Calculated properties

According to GGA-PBEsol, monoclinic Li2H4O2BrCl (P21/m) has a mean electronic dielectric constant ε∞ of 2.903 and a long-wavelength refractive index n∞ averaged over polarisation directions of 1.704.
According to LDA, the neutral selenium vacancy (next to 3 Mo) in hexagonal WMoSe4 (P-6m2) (24-atom cell, from the pure elements) (remark: doubtful: it includes the strain energy of another functional's geometry) has an E_f of 3.20 eV.
At the GGA-PBEsol level, triclinic In2Ga4Al6As3P9 (P1) shows a computed band gap of 1.24 eV.
According to GGA-PBE, Cl substituting for C (next to 3 Nb and 3 V) in Nb3VC2N2 (P3m1) (12.5% Cl) has a DOS near EF (about ±0.4 eV) of 0.416 states/eV per atom.
At the r²SCAN level, ScTaNb2Re2 (Imm2) shows a DOS near EF (about ±0.4 eV) of 0.479 states/eV per atom.
At the GGA-PBEsol level, monoclinic InGa2Al3PN5 (Cm) shows a ρ of 4.647 g/cc, an average distance from each atom to its closest neighbor of 1.973 Å, a lattice parameter along the a axis of 17.34 Å, a unit cell dimension b of 3.306 Å, a lattice parameter c of 5.749 Å and an angle between the a and c axes of the conventional cell of 108.9 °.
At the r²SCAN level, rhombohedral InGa3Sb4 (R3m) (remark: doubtful: it includes the strain energy of another functional's geometry) shows an E_f of -0.21 eV per atom.
According to LDA, monoclinic NiCu3 (C2/m) has a volume per atom of 10.6 Å³ per atom.
According to LDA, triclinic CoRh3Ag2Cu2 (P1) has a magnetization M of 0.31 μB/atom.
According to PET-MAD-S 1.6 (machine-learned potential), AuCuCd2Pb2 (F222) has an E_f of 0.02 eV per atom.
At the PET-OMAD-S (machine-learned potential) level, the (110) surface of YPtSb (F-43m) (9.2 Å film) shows a surface energy of 1.28 J/m².
At the GGA-PBEsol level, the (10-11) surface of trigonal BaCd2Sb2 (P-3m1) (3.7 Å film) shows a VBM depth below vacuum of 4.06 eV.
According to GGA-PBE, trigonal ScInAlN3 (P3m1) has a lattice parameter along the a axis of 3.148 Å, a lattice parameter c of 7.680 Å, a ρ of 5.762 g/cc, an average distance from each atom to its closest neighbor of 2.189 Å and a minimum interatomic distance of 2.125 Å.
At the r²SCAN level, YScPt2Bi2 (P-4m2) shows a volume per atom of 23.9 Å³ per atom.
At the TPSS level, As substituting for P in filled skutterudite LaOs4P12 (Im-3) (1 in 24) (remark: doubtful: it includes the strain energy of another functional's geometry) shows a ΔE_sub of 0.50 eV.
At the SevenNet-l3i5 (machine-learned potential) level, orthorhombic NiPd3Pt2Si3 (Amm2) shows a volume per atom of 14.1 Å³ per atom.